Simulation summary

rVV10 run on Pt3SeS5 (space group Cm), sheet, 2 layers (remark: doubtful) finished: directionally averaged hole effective mass (harmonic mean) = 0.647 m_0